Simulation summary

Nb10SnPb (space group C2/m, #12), -2.25% [100] uniaxial strain | HSEsol | V/N: 18.0 Å³/atom
RbKLi2Se2 (space group P4mm, #99) | r2SCAN+D3(BJ) | lowest optical phonon frequency at Γ (imaginary shown as negative): 79.89 cm⁻¹ | direction-averaged optical dielectric constant: 3.760 | n_avg (long-wavelength limit, mean over directions): 1.939 | extraordinary minus ordinary refractive index: -0.043